Computed values

compound & symmetry & case & theory & remark & top optical phonon [cm-1] \\
\hline
Pd$_2$SSe & #115 & - & PBEsol & without LO-TO splitting & 386 \\
eta-AuSn$_4$ & #68 & -0.8% [001] uniaxial strain & MACE-MPA-0 (machine-learned potential) & without LO-TO splitting & 122 \\
Cu$_2$CdSnSSe$_3$ & #8 & +3% [010] uniaxial strain & r²SCAN & without LO-TO splitting & 310 \\
Rb$_3$K$_3$TeS$_2$Se$_3$ & #146 & -1.5% [1$\bar{1}$00] uniaxial strain & r²SCAN & without LO-TO splitting & 360 \\
Ta$_8$Si$_3$C & #89 & - & MACE-MPA-0 (machine-learned potential) & without LO-TO splitting & 408 \\
InY2AlN4 & I-4 & - & MACE-MPA-0+D3(BJ) (machine-learned potential) & without LO-TO splitting & 611 \\
Zr3Si3N8 & R-3m & - & HSE06 & without LO-TO splitting & 914 \\
HfSiCSn & #160 & constrained to the GeSiCSn lattice & HSE06 & without LO-TO splitting & 740 \\